First-principles data

[PBEsol ΔSCF on r2SCAN+rVV10 geometries] fluorinated wurtzite ZnO(10-10), with 11.9 F per nm², surface Zn atom (bonded to 2 O and F, and to F of the adsorbate; 2.7 Å below the adsorbate-free surface's top heavy atom) beside reacted WF6 (split into F5W (on O and Zn) and F (on Zn)), coverage 0.75 per nm² (remark: its lab check passed, but had no case like this; the surface is metastable, as it has a lower form; other products may be lower): binding energy offset of the zinc 2p3/2 photoemission peak from the substrate's own peak = 0.66 eV